{"formula": "CdMnTe2", "sg": "Cm", "case": "+3.6% uniaxial strain along [010]", "xc": "PBEsol", "lattice constant a [Å]": 7.559, "b-axis lattice constant [Å]": 4.680, "lattice parameter c [Å]": 7.592, "density ρ [g/cm^3]": 5.490, "average nearest-neighbour interatomic distance [Å]": 2.708, "minimum first-shell distance around Mn [Å]": 2.677}
{"formula": "Pb₂HfSnO₆", "sg": "No. 107", "xc": "SevenNet-0 (machine-learned potential)", "lowest zone-centre optic mode frequency (negative when imaginary) [cm^-1]": -68.97}
{"formula": "YHF", "sg": "No. 216", "case": "12 GPa", "xc": "PBE", "density of electronic states g(E) within roughly 0.2 eV on either side of the Fermi level [states/eV per atom]": 0.377, "average Fermi velocity [10⁵ m/s]": 4.669}
{"formula": "LiInO2", "sg": "P4/mmm", "xc": "PBEsol", "remark": "doubtful", "density of electronic states g(E) within roughly 0.2 eV on either side of the Fermi level [states/eV per atom]": 0.069}
{"formula": "monoclinic Cr₃Se₄", "xc": "LDA", "net spin moment [Bohr magnetons per atom]": 1.42}
{"formula": "BaZnOSe", "sg": "No. 6", "case": "under biaxial strain of -3% in the (001) plane", "xc": "PBE", "average of the two in-plane principal stresses (tension taken as positive) [GPa]": -1.992}
{"formula": "pyrite IrTe₂", "case": "uniaxial [111] strain of +3%, laterally clamped", "xc": "PBE", "average nearest-neighbour interatomic distance [Å]": 2.712, "minimum first-shell distance around Ir [Å]": 2.702, "d_max from Ir to its first coordination shell [Å]": 2.753}
{"formula": "CoPd", "sg": "No. 156", "case": "moments aligned ferromagnetically", "xc": "PBE", "lattice constant a [Å]": 2.683, "lattice parameter c [Å]": 17.20, "density ρ [g/cm^3]": 10.25, "average nearest-neighbour interatomic distance [Å]": 2.574}